## amorphous SiO2 with 4.1 OH per nm², band of the wag of SiH2 bonded to I and O (one mode per cell) at the reacting site after the step O-H* + SiH2I2 → O-SiH2I* + HI, 1.5 nm² cell
PBEsol results
remark: not checked against measurements; one small patch, and a learned potential made the glass; the product may have lower forms; rough, from few k-points
infrared intensity per cell, sum of the two in-plane polarizations: 430 km/mol

## otherwise H-covered Si(001)-2×1, band of the umbrella of SiH3 bonded to Si (2 modes per cell) at the reacting site after the step Si2H6(g) → SiH3* + SiH3* (at the two atoms of one dimer (bare Si and bare Si)), 2.4 nm² cell
r²SCAN+rVV10 results
remark: not checked against measurements; this method's intensities are noisy on Si and Ge, and weak ones by twofold or more; the product may have lower forms
IR intensity per cell with the field normal to the surface: 200 km/mol